Calculated properties

HSE06 run on alpha-Al2O3 (space group R-3c), C on O's site next to N on O's site, charge +1, spin 1, about C1 symmetry, nucleus: Al with 4 O at 1.75 to 2.18 Å, 1 N at 1.90 Å and 1 C at 2.02 Å, 2.02 Å from the atom with the most spin (remark: the ground state is unsure; the isotropic part lacks core polarization) finished: ²⁷Al principal hyperfine constant Aii (smallest in magnitude) = -12.8 MHz, intermediate-magnitude principal value of the ²⁷Al hyperfine tensor = -24.1 MHz, principal ²⁷Al hyperfine coupling of largest magnitude = -25.9 MHz